alpha-aluminum oxide in R-3c, defect pair of a C atom occupying an Al lattice site and an Y atom occupying an Al lattice site, charge -1, atom: Y with 7 O at 1.97 to 2.88 Å, part of the defect / r2SCAN / Bader charge of Y (ground state): 2.19 e
added Y atom in a-TiSi, relaxed from the largest voids, mean over sites / r2SCAN (remark: a learned potential made the glass) / Bader charge of Y (at rest): 1.45 e / Bader volume of Y (at rest): 14.5 Å³ / magnetic moment of Y (at rest): 0 μB / distance from Y to its nearest atom (at rest): 2.76 Å
cubic yttria in Ia-3, Bi atom occupying an Y lattice site, charge -2, on the Y site with 6 O at 2.25 to 2.33 Å / r2SCAN / Bader charge of Y (mean over 3 atoms 3.4 Å from the defect's centre): 2.16 e / Bader charge of Y (one atom 3.5 Å from the defect's centre): 2.19 e / Bader charge of Y (mean over 2 atoms 3.6 Å from the defect's centre): 2.19 e / Bader charge of Y (one atom 3.7 Å from the defect's centre): 2.20 e / Bader charge of O (one atom 3.7 Å from the defect's centre): -1.47 e / Bader charge of O (one atom 3.9 Å from the defect's centre): -1.47 e